{"compound": "Y2S2Se", "space_group": "R-3m", "method": "rVV10", "V/N [Å^3/atom]": 26.8}
{"compound": "ScO2", "space_group": "C2/m", "method": "HSE", "computed Eg [eV]": 5.31}
{"compound": "ordered GaSb0.5P0.5", "space_group": "I-42d", "method": "HSE", "computed Eg [eV]": 1.57}
{"compound": "AlBaSr2", "space_group": "P4mm", "method": "GGA-PBEsol", "θD from the mean sound velocity [K]": 171.6}
{"compound": "Hf2KN3", "space_group": "P-3m1", "method": "GGA-PBEsol", "orientationally averaged effective hole mass (harmonic average) [mₑ]": 0.439, "VRH shear modulus G [GPa]": 88.94, "VRH Young's modulus [GPa]": 221.7, "elastic stiffness constant C11 [GPa]": 352.9, "elastic stiffness constant C12 [GPa]": 104.6}
{"compound": "AlSiP", "space_group": "P3m1", "system": "ε_[0001] = -3%, uniaxial", "method": "HSE", "computed Eg [eV]": 1.49}
{"compound": "InAsO4", "space_group": "Cmcm", "method": "HSE", "transverse sound velocity vt of the polycrystalline aggregate [km/s]": 2.931, "θD from the mean sound velocity [K]": 410.3}
{"compound": "ZnCdMgS3", "space_group": "R3m", "method": "SevenNet-0 (machine-learned potential)", "bulk modulus B0 [GPa]": 57}
{"compound": "ordered Sr0.25Ca0.75O", "space_group": "Pm-3m", "method": "GGA-PBEsol", "V/N [Å^3/atom]": 14.5}
{"compound": "YLaSb2B2N2", "space_group": "P4mm", "method": "r²SCAN", "density [g/cm^3]": 5.653, "mean NN distance [angstrom]": 1.979, "unit-cell edge length a [angstrom]": 4.197, "lattice constant c [angstrom]": 8.688, "mean distance between the antimony site and the 4 closest atoms [angstrom]": 2.968}
{"compound": "PdPtSe4", "space_group": "C2/m", "system": "+1.5% (100) biaxial strain, out-of-plane dimension fixed", "method": "HISS", "DOS within ~0.2 eV of EF [states/eV per atom]": 0.199}
{"compound": "CuHg2BS4", "space_group": "I-4", "method": "PET-OMat-S (machine-learned potential)", "min. optical phonon freq. at Γ (imag. as negative) [cm^-1]": 37.37}
{"compound": "LiRuO3", "space_group": "Pmmm", "method": "r²SCAN", "formation energy [eV atom⁻¹]": -1.23}
{"compound": "BaPtZnIn", "space_group": "R3m", "system": "+1.5% uniaxial strain along [0001]", "method": "PET-OMAD-S (machine-learned potential)", "min. optical phonon freq. at Γ (imag. as negative) [cm^-1]": 53.74}
{"compound": "WNiS4", "space_group": "P2/c", "method": "HSE", "remark": "without LO-TO splitting", "highest optical phonon frequency at Γ [cm^-1]": 437}
{"compound": "Co4Pt2Ni2Al3Si", "space_group": "Fmm2", "method": "r²SCAN", "remark": "doubtful: the cell isn't fully relaxed", "V/N [Å^3/atom]": 13.9}
{"compound": "enargite-type Cu3PS4", "system": "(001) biaxial strain, ε = +0.8%", "experimental value": "unstrained Cu3PS4 (Pmn21): highest zone-centre phonon = 539 cm⁻¹ (298 K, A' mode, IR and Raman)", "method": "r²SCAN", "remark": "without LO-TO splitting", "highest optical phonon frequency at Γ [cm^-1]": 491}
{"compound": "Li3ScAs2", "space_group": "P-3m1", "method": "GGA-PBEsol", "V/N [Å^3/atom]": 15.5}
{"compound": "GeO2", "space_group": "Fm-3m", "experimental value": "GeO2 (phase not stated): formation enthalpy = -580 kJ/mol (298 K)", "method": "HSE", "formation energy [eV atom⁻¹]": -0.90}
{"compound": "MoLuO4Br", "space_group": "P-1", "method": "GGA-PBEsol", "remark": "without LO-TO splitting", "highest optical phonon frequency at Γ [cm^-1]": 944}
{"compound": "Mg2BaO3", "space_group": "Immm", "method": "HSE", "computed smallest valence-to-conduction band gap at the same k-point [eV]": 4.963}
{"compound": "Sr3BaO3", "space_group": "R3m", "method": "LAK", "Ba4O3–Sr4O3 mixing energy (P-43m endmembers as reference) [meV per atom]": 8.275}
{"compound": "CaMgGe", "space_group": "P63mc", "method": "PET-OMAD-S (machine-learned potential)", "elastic stiffness constant C44 [GPa]": 42.47, "Voigt-Reuss-Hill Poisson ratio ν_VRH": 0.183, "longitudinal wave velocity of the polycrystalline aggregate [km/s]": 5.230, "transverse sound velocity vt of the polycrystalline aggregate [km/s]": 3.259, "θD from the mean sound velocity [K]": 377.7}
{"compound": "NbHf3CN3", "space_group": "Pm-3m", "method": "r²SCAN+SOC", "DOS within ~0.2 eV of EF [states/eV per atom]": 0.327}
{"compound": "IF", "space_group": "Cmcm", "method": "RS-DDH+SOC", "computed Eg [eV]": 3.21}
{"compound": "TiNbMo6", "space_group": "Amm2", "method": "r²SCAN", "intrinsic resistivity at 300 K [μΩ-cm]": 6.5}
{"compound": "Pt3O8", "space_group": "R-3", "method": "DFT-LDA", "V/N [Å^3/atom]": 10.3}
{"compound": "KHSe", "space_group": "R3m", "method": "PBEsol+SOC", "computed smallest valence-to-conduction band gap at the same k-point [eV]": 2.459}
{"compound": "Pd2NiTi", "space_group": "P4/mmm", "method": "r²SCAN", "DOS within ~0.2 eV of EF [states/eV per atom]": 0.448, "average electron speed at the Fermi level [10⁵ m/s]": 2.265}
{"compound": "AlB2As3", "space_group": "I-4m2", "method": "r²SCAN", "V/N [Å^3/atom]": 16.6}
{"compound": "Pb2KRbSb2", "space_group": "P4mm", "method": "GGA-PBEsol", "formation energy [eV atom⁻¹]": -0.25}
{"compound": "GaGeO3", "space_group": "P-31m", "method": "GGA-PBEsol", "bulk modulus B0 [GPa]": 126}